Calculated properties

tetragonal SrTiN2(001) covered by cubic Ba2MgWO6(100)
functional: r²SCAN+rVV10
separation work: 3.00 J/m2
shortest nearest-neighbor distance across the interface: 2.02 Å
interfacial dipole: 2.31 eV

rock-salt NiO(100) covered by tetragonal PaAs2(001)
functional: r²SCAN+rVV10
remark: this method failed a lab check: work of separation
separation work: 1.39 J/m2

P63/mmc Nb2GaC(0001) on Fd-3m Ge(111)
functional: r²SCAN+rVV10
remark: this method failed a lab check: work of separation
separation work: 3.20 J/m2

Cu(111) on Y-ended YB2(11−21) (aluminium diboride structure)
functional: r²SCAN+rVV10
remark: this method failed its lab check
ideal work of separation (W_sep): 2.15 J/m2
metal–substrate work of adhesion Wa (not exceeding 2σ_metal): 2.15 J/m2
equilibrium wetting angle θeq: 81 deg

Fm-3m TiN(100) on P42/mnm MnF2(110)
functional: r²SCAN+rVV10
remark: this method failed a lab check: work of separation
separation work: 1.17 J/m2

trigonal La2O2Se(0001) covered by tetragonal AgYTe2(101)
functional: r²SCAN+rVV10
separation work: 0.82 J/m2
shortest nearest-neighbor distance across the interface: 2.05 Å
interfacial dipole: 1.11 eV

rhombohedral LaCuO2(01-12) covered by scheelite-type CaWO4(101)
functional: r²SCAN+rVV10
separation work: 1.08 J/m2
shortest nearest-neighbor distance across the interface: 2.25 Å
interfacial dipole: -0.50 eV

rhombohedral MoS2(0001) covered by trigonal SnS2(0001)
functional: r²SCAN+rVV10
separation work: 0.27 J/m2
shortest nearest-neighbor distance across the interface: 3.45 Å
interfacial dipole: -0.05 eV

Mg(0001)–ZrSi(210) interface
functional: r²SCAN+rVV10
ideal work of separation (W_sep): 1.92 J/m2
metal–substrate work of adhesion Wa (not exceeding 2σ_metal): 1.33 J/m2
equilibrium wetting angle θeq: 0 deg
interfacial separation: 2.10 Å

chalcopyrite AgAlTe2(110) covered by rhombohedral BaTiF6(01-12)
functional: r²SCAN+rVV10
separation work: 0.44 J/m2
shortest nearest-neighbor distance across the interface: 1.79 Å
interfacial dipole: -1.24 eV

Ca(001)–B-terminated TiB2(0001) interface
functional: r²SCAN+rVV10
ideal work of separation (W_sep): 3.33 J/m2
metal–substrate work of adhesion Wa (not exceeding 2σ_metal): 1.10 J/m2
equilibrium wetting angle θeq: 0 deg
interfacial separation: 2.01 Å

Fddd Sc2S3(001) on Fm-3m MgO(100)
functional: r²SCAN+rVV10
separation work: 0.64 J/m2
shortest nearest-neighbor distance across the interface: 2.13 Å
interfacial dipole: 1.63 eV